Computed values

Compound, Space group, System, Theory, Remark, Result
gaseous RhCp(SMe2), -, name: (cyclopentadienyl)(dimethyl sulfide)rhodium, ωB97M-V without VV10//ωB97X-D3(BJ), not checked against measurements; a ground state's spin is unsure, mean static electronic polarizability ⟨α⟩ 21.0 Å^3
PF3* → PF2* + F* on Mo(110), -, -, harmonic transition-state theory on rev-vdW-DF2, this method missed its lab check on barriers, "log10(k1/s⁻¹), forward step, T = 200 °C 10.2; log10(k1/s⁻¹), forward step, T = 300 °C 10.7; log10(k1/s⁻¹), forward step, T = 400 °C 11.0; log10 kb (s⁻¹ per site, unit coverages) at 300 °C 1.2; reactive sticking coefficient at 300 °C (log10) 0.0"
"Al(CH3CH(CH2)CH3)2 + Ti(CH3)Cl3 → Al(CH3CH(CH2)CH3)2Cl + Ti(CH3)Cl2 (all species adsorbed, γ-TiAl(110), Al termination)", -, -, harmonic transition-state theory on rev-vdW-DF2, "this method missed its lab check on barriers; only an estimate, as no saddle converged", "log10 of the forward rate constant in site⁻¹ s⁻¹ at 200 °C and unit coverages 8.0; log10 of the forward rate constant in site⁻¹ s⁻¹ at 300 °C and unit coverages 8.9; log10 of the forward rate constant in site⁻¹ s⁻¹ at 400 °C and unit coverages 9.6; log10 kb (s⁻¹ per site, unit coverages) at 300 °C 11.5"
single Sn atom adsorbed on Co(0001), -, -, transition-state theory on r2SCAN+rVV10 with RPBE's prefactor, "this method missed its lab check on barriers; only a scale, as the barrier is under 3 kT", single-path hopping rate in the most favourable direction at 250 °C 8.7e+10 s⁻¹; single-path hopping rate in the most favourable direction at 400 °C 1.4e+11 s⁻¹
Al2O3, R-3c, "slip by 1/3[11-20] on (0001), between atomic planes 0.48 Å apart", LDA on r2SCAN geometries, not checked against measurements; the true top may lie between two points, "γ_usf, relaxed parallel as well as perpendicular to the slip plane 2585 mJ/m²"
low quartz (silicon(IV) oxide), -, "V_O-Hf_Si, charge -1, spin 1/2, about C1 symmetry, nucleus: Hf with 3 O at 1.96 to 1.97 Å and 1 Si at 2.62 Å, part of the defect and with the most spin", HSE06, "a lower, rearranged state exists", site spin magnetisation (Voronoi-cell integration) 0.540 electrons; l = 0 projected spin population in the atom's PAW sphere 0.004 electrons; integrated p spin density inside the atomic PAW sphere 0.012 electrons; atomic d spin population ρd (PAW sphere) 0.359 electrons
monoclinic hafnium(IV) oxide, -, "V_O-V_O, ground-state configuration in each charge state", HSE06, the pair may not be bound; not checked against measurements, "formation energy shift per percent of tensile biaxial (001) strain, q = +4, at EF = EV 52 meV/%; dE_f/dε (uniaxial stress ∥ [100], tensile ε > 0, q = +4, EF = E_VBM) 68 meV/%"
amorphous InGaZnO4 surface at a coverage of 6.9 OH per nm², -, "C atom (in CH4GaO; bonded to 3 H and Ga) of the adsorbed product of the step O-GaMe2* + H2O → O-GaMe(OH)* + CH4 (earlier: GaMe3 binds at O-H and loses Me as CH4), at a coverage of 0.86/nm²", PBEsol ΔSCF on r2SCAN+rVV10 geometries, "not checked against measurements; one small patch, and a learned potential made the glass; the surface is metastable, as it has a lower form; the product may have lower forms", C 1s binding energy shift with respect to C bound to 3 H and one Ga in gaseous trimethylgallium -0.19 eV
Be-substituted polar orthorhombic HfO2 with Be on 6.25% of cation sites and 3.12% of the O sites vacant to compensate it, -, "zero pressure, one Hf30Be2O62 SQS", r2SCAN+rVV10, -, mass density ρ 9.991 g/cm^3; ω_eff of the polar phonons 305 cm^-1
"H-covered Si(001)-2×1, strained by +1.5% in its plane", -, "neutral As atom on Si's site, 2.44 nm² supercell", HSE06-D3(BJ)//r2SCAN+rVV10, r2SCAN+rVV10 missed its lab check; its electronic state is in doubt, "segregation energy from layer 9 to layer 6, negative if favorable -0.01 eV; segregation energy from the ninth atomic layer to the top atomic layer, with that site's H gone to the gas as ½ H2 (negative if favourable) -0.77 eV"
gas-phase conversion of TaBr5 to Ta(CH3O)Br4 via protonolysis by CH3OH with release of HBr, -, -, r2SCAN-D4//ωB97X-D3(BJ), the same calculation in ωB97M-V missed its lab check on activation energies, "ΔH‡ (298 K, singlet path, vs. separated reactants) -18.4 kJ/mol"
"PtSi(011) surface step from NH3* + F* to NH2* + HF* (terminating layer Si, crystal axes b < a < c)", -, -, r2SCAN+rVV10//rev-vdW-DF2, the same calculation in rev-vdW-DF2 missed its lab check; the saddle is mainly another motion than the bond's breaking; the top lies below the separated reactants or products, transition-state energy relative to the separately adsorbed reactants 1.68 eV